Simulation summary

formula  space group  case  functional  result
rhombohedral SnGe15  No. 160  neutral Ge-site vacancy (VGe) (site 2 of 15), periodic cell with 48 atoms  r2SCAN  computed occupied-unoccupied gap 0.000 eV
orthorhombic VOF2  No. 34  Cl replacing O (Cl_O), 1 of 8 replaced  PBEsol  computed occupied-unoccupied gap 0.000 eV
chalcopyrite AgAlS2  -  Pt replacing Al (PtAl), 1 of 10 replaced  RS-DDH  computed occupied-unoccupied gap 1.386 eV; total magnetization of the cell 3 μ_B; largest atomic spin magnetic moment 1.225 μ_B
K2Li2ZrTe4  C222  Nb substituting for Zr, 1 in 4  HISS  computed occupied-unoccupied gap 1.758 eV; total magnetization of the cell 1 μ_B; largest atomic spin magnetic moment 0.790 μ_B